Computed values

Mn segregated at the Σ9 (114)[1-10] symmetric tilt grain boundary in fcc Rh, solute at the Rh site with the most free volume, 1 atom per 1.23 nm²; r2SCAN meta-GGA (remark: this method missed its lab check); ΔE_seg (bulk Rh substitutional reference, negative = exothermic segregation) -0.34 eV
aluminum monophosphide in F-43m, Al-site Ga at the (111) ISF, charge state 0; r2SCAN (VASP) (remark: not checked against measurements); segregation energy at the site closest to the fault plane (negative = bound) 0.009 eV; segregation energy at the lowest-energy site near the fault (negative = bound) 0.001 eV
amorphous InGaO_x (In/Ga = 3/1), O atom (bonded to 2 In and 1 Ga at 1.86 to 2.14 Å), quenched sample no. 3, free of defects; r2SCAN with semicore states (remark: such values missed their lab check; a learned potential made the glass); NQCC C_Q for ¹⁷O 5.41 MHz
L12 scandium trialuminide, Be(Sc) center; r2SCAN meta-GGA (remark: not checked against measurements); lowest eigenvalue of the elastic dipole tensor (positive for lattice expansion) -3.4 eV; second-largest principal component of the elastic dipole tensor (positive if the defect expands the lattice) -3.4 eV; elastic dipole tensor, max. principal value (> 0 for expansion) -3.1 eV
decomposition of adsorbed Ir(acac)(CO) to adsorbed Ir(CO) and adsorbed acetylacetonate on the (111) surface of iridium, acac: acetylacetonate; rev-vdW-DF2 (remark: this method missed its lab check; the saddle has no imaginary mode on a rigid slab); transition-state energy relative to the adsorbed reactant 0.75 eV
amorphous InZnO_x (In/Zn = 2/1), O atom (bonded to 3 In and 1 Zn; 3.26 Å from the defect) at an O vacancy (charge +2; the missing O was bonded to 3 In; nearest metals In at 2.2 Å, In at 2.4 Å, In at 2.6 Å, In at 3.2 Å and Zn at 3.3 Å); r2SCAN meta-GGA (remark: not checked against measurements; a learned potential made the glass; without the cell's charged background, about 0.2 eV higher per unit of positive charge; with the core hole its sign may differ); O 1s XPS binding energy shift (initial-state approximation) referenced to the mean of all O sites in the defect-free film 0.90 eV; ΔE_B(O 1s, initial state) with respect to the same site in the defect-free cell 0.18 eV
free-standing (110) slab of tetragonal (P42/nmc) Hf0.5Zr0.5O2 with 6 cation layers, indexing cell: 3.6 × 3.6 × 5.2 Å, cation order: alternating Hf/Zr planes, HF coverage: 2 per 26 Å² cell on each face; one-shot HSE06 on r2SCAN+rVV10 orbitals and geometries (remark: not checked against measurements; it may have no barrier to the lower form; sensitive to the arrangement of H; only metastable); IP − IP_bare (each from the bulk valence band edge and averaged over both faces) -0.62 eV
4H-polytype SiC(0001) otherwise covered by H, reaction SiH3* → SiH2* + H* (decomposition of an adsorbed fragment; the group's H moves to a surface Si atom that is two bonds from its site) at two neighbouring top atoms (Si-SiH3 and bare Si), slab model with a 0.98 nm² lateral cell; rev-vdW-DF2//r2SCAN+rVV10 (remark: not checked against measurements); ΔE_rxn -0.07 eV
HF adsorbed on a free sheet of graphene, coverage 0.77 per nm², intact; r2SCAN+rVV10 (remark: not checked against measurements); electronic adsorption energy ΔE_ads, exothermic negative -0.15 eV
the reaction CH3CCH* → CH3C* + CH* on Si-terminated C54-TiSi2(111); harmonic transition-state theory on rev-vdW-DF2 (remark: this method missed its lab check on barriers); log10 of the forward rate constant in s⁻¹ at 200 °C 0.3; log10 of the forward rate constant in s⁻¹ at 300 °C 2.5; log10 of the forward rate constant in s⁻¹ at 400 °C 4.1; log10 of the reverse rate constant in s⁻¹ at 300 °C, per site at unit coverages 5.8; log10 of the reactive sticking probability at 300 °C 0.0
gas-phase dissociative electron attachment e⁻ + SiH2(iBu) → SiH(iBu) + H⁻; B2GP-PLYP-D3(BJ)//ωB97X-D3(BJ) (remark: not checked against measurements); thermodynamic threshold energy at 0 K 2.37 eV
amorphous HfO2 with 6.7 OH per nm², C atom (bonded to 3 H and Al; C-Al 1.99 Å) of intact adsorbed AlMe3, coverage 0.84 per nm²; r2SCAN+rVV10 (remark: one small patch, and a learned potential made the glass; a bond of the surface opens); shortest C–H bond length 1.09 angstrom; longest C–H bond length 1.10 angstrom; vertical offset Δz from the highest non-H atom of the pre-adsorption surface 1.6 angstrom
α-gallium sesquioxide, Si(O) center, dopant-favourable growth limit, (Δμ_Si, Δμ_O) = (-2.39, -3.34) eV with respect to the elements; r2SCAN with HSE06 band edges (remark: an unsure finite-size correction; not checked against measurements); defect formation energy ΔH_D,q (q = +6, E_F = E_V) -12.22 eV; defect formation energy ΔH_D,q (q = +5, E_F = E_V) -9.77 eV; defect formation energy ΔH_D,q (q = +4, E_F = E_V) -7.42 eV; defect formation energy ΔH_D,q (q = +3, E_F = E_V) -3.54 eV; defect formation energy at mid-gap 1.69 eV
the aqueous cleavage of the Si-O bond of Si(OH)3-OSiH3 (a cluster model of SiO2) by HF, 3 further explicit waters, etchant at 1 mol/L, associative path; ωB97M-V/C-PCM//B3LYP-D4 (remark: this method missed its lab check; the change with temperature is unreliable); common logarithm of the transition-state theory (TST) rate per bond per second in 1 molar etchant at 80 °C 1.2
Sc/F co-substituted tetragonal Hf0.5Zr0.5O2 of space group P42/nmc, with Sc on 6.25% of cation sites and F on 3.12% of anion sites, zero pressure, one Hf15Zr15Sc2O62F2 SQS; r2SCAN meta-GGA (remark: not checked against measurements); minimum pseudocubic lattice parameter 5.080 angstrom; intermediate edge length of the pseudocubic cell 5.082 angstrom; longest pseudocubic lattice parameter 5.216 angstrom
gas-phase reaction RhCl3 → RhCl2 + Cl; CCSD(T)//PBE0-D3(BJ) (remark: not checked against measurements; a ground state's spin is unsure; the program warned about an electronic state); ΔH_298K of reaction 244.5 kJ/mol
single Al adatom on a free-standing pristine 1T-TiS2 monolayer, at its energetically most favourable site; r2SCAN+rVV10; atom–sheet distance, measured from the sheet's mid-plane 1.17 angstrom; Q_B(Al) 2.35 e; Hirshfeld moment on Al 0.01 Bohr magnetons; net spin moment 2.96 Bohr magnetons; r_min(Al–S) 2.15 angstrom; r_min(Al–Ti) 2.77 angstrom
clean W(110), MoCl5 adsorbed on a full inhibitor layer of butylamine (bound by BuNH2 → C4H10N* + ½ H2; 6.1 per nm²), 1.48 nm² of surface per supercell; transition-state theory on optB88-vdW//r2SCAN+rVV10 (remark: not checked against measurements; each molecule is taken to wait as the bound ion; the adsorbed precursor is ionized, so this holds only at about one per cell; with estimated vibrations); E_a(molecular desorption, 400 °C) in the Arrhenius rate law 1.39 eV; decadic logarithm of the molecular desorption rate constant in s⁻¹ at 250 °C 3.4; decadic logarithm of the molecular desorption rate constant in s⁻¹ at 400 °C 6.4; decadic logarithm of the molecular desorption rate constant in s⁻¹ at 550 °C 8.3
hydrogen–cesium neutral-atom pair in isolation, energetically most favorable electronic state identified; scalar-relativistic r2SCAN; HOMO energy at 1.2 Å -1.97 eV; HOMO energy at 1.3 Å -2.20 eV; HOMO energy at 1.4 Å -2.42 eV; HOMO energy at 1.5 Å -2.62 eV; HOMO energy at 1.6 Å -2.80 eV; HOMO energy at 1.8 Å -3.05 eV
the reaction Ir(acac)3* + H* → Ir(acac)2* + Hacac* on Si-terminated IrSi(011) (axes b < a < c), Hacac: acetylacetone (enol), acac: acetylacetonate; rev-vdW-DF2 (remark: this method missed its lab check; only an estimate, as no saddle converged); activation energy E_a (reference: reactants adsorbed separately) 1.94 eV
InGaZnO4 (R3m) with Ta on 25% of the Zn sites (3.1×10²¹ cm⁻³), crystal with Ga and Zn in separate layers, periodic array of neutral dopants, at the undoped r2SCAN lattice, site symmetry m, no spin-orbit coupling; LAK on r2SCAN geometries (remark: not checked against measurements; another form is close in energy, and other methods may prefer it; the valence band edge is ill-defined); mean energy of the second-lowest majority-spin Ta d level in the conduction band (above the valence band edge) 4.41 eV; bottom of the second-lowest majority-spin Ta d level in the conduction band (above the valence band edge) 3.94 eV; top of the second-lowest majority-spin Ta d level in the conduction band (above the valence band edge) 4.78 eV; filling of the second-lowest majority-spin Ta d level in the conduction band 22 %; share on Ta of the second-lowest majority-spin Ta d level in the conduction band 53 %
F atom loss on electron ionization of gaseous TiH2F2 leaving a rearranged TiH2F⁺ cation and 2 free electrons; ωB97M-V//ωB97X-D3(BJ) (remark: not checked against measurements; unsure, as CCSD(T) disagrees); thermodynamic threshold energy at 0 K 13.48 eV
Zr_Mo in free-standing monolayer 2H-MoSe2; HSE06 hybrid DFT (remark: such values missed their lab check); (0/+) charge transition level above the VBM -0.02 eV; (0/+) charge transition level below the CBM 2.00 eV; CTL (+1/0) w.r.t. vacuum -5.75 eV; (−/0) charge transition level above the VBM 0.74 eV; (−/0) charge transition level below the CBM 1.23 eV; CTL (0/-1) w.r.t. vacuum -4.98 eV
elemental ruthenium in P6_3/mmc, 1/3[2-1-10](0001) slip; RPBE on r2SCAN geometries (remark: not checked against measurements); unstable stacking fault energy γ_usf with relaxation only normal to the slip plane 1398 mJ/m²